With DFT-r2SCAN, we obtain for ML TaOBr<sub>2</sub> (structure type: NbOI<sub>2</sub>) (relaxed from a polar start) (remark: not checked against measurements; it has no polar well) a lattice constant along the metal-oxygen chain axis of 3.845 Å, a lattice constant along the halogen-bridged axis of 6.968 Å, a thickness between its outer atomic planes of 4.23 Å and a metal dimerization (long minus short metal-metal distance across the halogen bridges) of 1.040 Å.